r²SCAN+rVV10 gives Li(100) grown on AlP(100) a shortest distance across the interface of 2.36 Å and an interfacial dipole of -1.09 eV.
r2SCAN predicts that ScPt on Ge(110) has an interfacial energy of 0.41 J m⁻².
HSE06 + spin-orbit coupling gives the Al₀.₃₇₅Ga₀.₆₂₅As/In₀.₀₆₂₅Al₀.₁₈₇₅Ga₀.₇₅As₀.₈₇₅Sb₀.₁₂₅ heterojunction on a (110) GaAs substrate an Ec(In₀.₀₆₂₅Al₀.₁₈₇₅Ga₀.₇₅As₀.₈₇₅Sb₀.₁₂₅) - Ec(Al₀.₃₇₅Ga₀.₆₂₅As) of -0.168 eV, an Ev(Al₀.₃₇₅Ga₀.₆₂₅As) - Ev(In₀.₀₆₂₅Al₀.₁₈₇₅Ga₀.₇₅As₀.₈₇₅Sb₀.₁₂₅) of -0.382 eV, a computed Eg(Al₀.₃₇₅Ga₀.₆₂₅As) of 1.811 eV and a computed Eg(In₀.₀₆₂₅Al₀.₁₈₇₅Ga₀.₇₅As₀.₈₇₅Sb₀.₁₂₅) of 1.261 eV.
r²SCAN+rVV10 predicts that 1L-MoSSe (S side down) on a Ti₂CCl₂ electrode has an unrelaxed work of adhesion of 0.308 J m⁻², an interlayer distance of 3.158 Å, a contact work function of 4.622 eV and a change in E_vac after adding the 2D layer of -0.579 eV.
r²SCAN+rVV10 gives R-3m PtCoO2(0001) on R-3m Ba3V2O8(0001) a shortest distance across the interface of 2.16 Å and an interfacial dipole of 4.57 eV.
r2SCAN predicts that Zr2Pd on Si(110) has an interfacial energy of -0.17 J m⁻².
r²SCAN+rVV10 gives Pmc21 AlInN2(100) [wurtzite (11-20)] on Pn-3m Cu2O(111) a separation work of 2.01 J m⁻², a shortest distance across the interface of 1.77 Å and an interfacial dipole of 0.59 eV.
r²SCAN+rVV10 gives NiMnSb(100) grown on orthorhombic BaTiO₃(100) a shortest distance across the interface of 1.83 Å and an interfacial dipole of -0.98 eV.